Calculated properties

Calculations on Sr2AsBr (space group R-3m) with SevenNet-l3i5 (machine-learned potential) yield a shear modulus (Hill average) of 14.88 GPa, a Young's modulus (Hill average) of 38.33 GPa, an elastic constant C11 of 49.19 GPa, an elastic constant C12 of 19.95 GPa, an elastic constant C13 of 20.96 GPa and an elastic constant C33 of 49.23 GPa.

Calculations on Si2H2Cl4 (space group P21/c) with HSE06+D3 (remark: doubtful) yield a hole mass (harmonic mean over directions) of 5.987 m_e.